Computed values

GaInS₃ (R-3, rhombohedral) by GGA-PBE → density 4.506 g/cm³, mean distance to the nearest neighbour 2.468 Å, lattice constant a 6.415 Å, lattice constant c 17.41 Å, mean distance from the S site to its 4 nearest neighbours 2.576 Å